First-principles data

gaseous In(NMe2), name: (dimethylamido)indium | CCSD(T)//ωB97X-D3(BJ) (remark: not checked against measurements) | VIE 7.48 eV | adiabatic IE 6.95 eV | EA_v 0.06 eV
gaseous Ru(OAc)3, name: tris(acetato)ruthenium | PBE0-D3(BJ)//ωB97X-D3(BJ) (remark: not checked against measurements) | VIE 8.18 eV | adiabatic IE 7.89 eV | EA_v 1.36 eV | adiabatic electron affinity EA_ad 1.64 eV | vertical detachment energy of the anion 1.97 eV
gaseous FeH(CO)2, name: dicarbonylhydridoiron | r2SCAN-D4//ωB97X-D3(BJ) (remark: not checked against measurements; a ground state's spin is unsure) | VIE 8.23 eV | EA_v 1.61 eV | adiabatic electron affinity EA_ad 2.19 eV
gaseous BH2(NH2), name: aminoborane | CCSD(T)//ωB97X-D3(BJ) | VIE 11.37 eV
gaseous Nb(NtBu)H3, name: (tert-butylimido)trihydridoniobium | r2SCAN-D4//ωB97X-D3(BJ) (remark: not checked against measurements) | VIE 9.44 eV | adiabatic ionization energy (AIE) including structural rearrangement of the cation 7.56 eV | EA_v 0.52 eV | adiabatic electron affinity EA_ad 0.97 eV | vertical detachment energy of the anion 1.31 eV
gaseous WO2Br2, name: dibromodioxotungsten | B2GP-PLYP-D3(BJ)//ωB97X-D3(BJ) (remark: not checked against measurements; spin-contaminated) | VIE 11.78 eV
gaseous ZnEtPh, name: ethyl(phenyl)zinc | ωB97M-V//ωB97X-D3(BJ) (remark: not checked against measurements) | VIE 8.86 eV | adiabatic IE 8.43 eV
gaseous InF(OH)2, name: fluorodihydroxoindium | CCSD(T)//ωB97X-D3(BJ) (remark: not checked against measurements) | VIE 11.89 eV | adiabatic IE 10.79 eV | EA_v 0.70 eV | adiabatic electron affinity EA_ad 1.63 eV | vertical detachment energy of the anion 2.83 eV
gaseous RhMe(CO)3, name: tricarbonyl(methyl)rhodium | ωB97M-V//ωB97X-D3(BJ) (remark: not checked against measurements) | VIE 8.34 eV | adiabatic IE 8.05 eV | EA_v 0.68 eV | adiabatic electron affinity EA_ad 0.84 eV | vertical detachment energy of the anion 1.05 eV
gaseous W(CO)3(NH3), name: amminetricarbonyltungsten | ωB97M-V//ωB97X-D3(BJ) (remark: not checked against measurements) | VIE 7.13 eV | EA_v 0.70 eV | adiabatic electron affinity EA_ad 0.86 eV | vertical detachment energy of the anion 1.02 eV
gaseous IrOBr2, name: dibromooxoiridium | CCSD(T)//ωB97X-D3(BJ) (remark: not checked against measurements) | VIE 9.24 eV | adiabatic IE 9.20 eV | EA_v 2.46 eV | adiabatic electron affinity EA_ad 2.84 eV | vertical detachment energy of the anion 3.23 eV
gaseous Sn(SiH3)4, name: tetrakis(silyl)tin | CCSD(T)//ωB97X-D3(BJ) (remark: not checked against measurements) | VIE 9.32 eV | adiabatic IE 8.47 eV | adiabatic electron affinity EA_ad 0.51 eV | vertical detachment energy of the anion 1.72 eV